Computed values

Pt2Al3 (No. 164), (11-20) surface, 6.3 Å thick film
functional: MEAM (force field)
surface energy σ: 1.16 J/m²

CdTiTeO6 (No. 149), (11-20) surface, 7.7 Å thick film
functional: MACE-MPA-0+D3(BJ) (machine-learned potential)
surface energy σ: 1.25 J/m²

RhNiP (No. 129), (100) surface, 5.2 Å thick film
functional: LDA
remark: doubtful: it includes the strain energy of another functional's geometry
surface energy σ: 2.18 J/m²

Be2Zn3SSe4 (I-4m2), (100) surface, 3.8 Å film
functional: PBEsol
surface energy σ: 0.36 J/m²